Calculated properties

Calculations on P on the S site (P$_{\mathrm{S}}$) (next to 1 Cd and 3 Mg) in Cd$_4$Mg$_3$S$_4$Se$_3$ in P1, #1 (1/8 substitution) with WC yield a net μ$_{spin}$ per cell of 1 μB and a maximum spin magnetic moment on a single atom of 0.587 μB.